| crystal | space group | system | functional | remark | ²⁷Al isotropic hyperfine coupling constant [MHz] | b(²⁷Al) = (A∥ − A_iso)/2 [MHz] |
|---|---|---|---|---|---|---|
| alpha-Al2O3 | R-3c | F on O's site next to a vacancy of Al, charge -1, spin 1/2, about C1 symmetry, nucleus: Al with 6 O at 1.85 to 1.97 Å, 4.01 Å from the atom with the most spin | PBEsol on HSE06 geometries | the isotropic part lacks core polarization | 5.57 | 1.83 |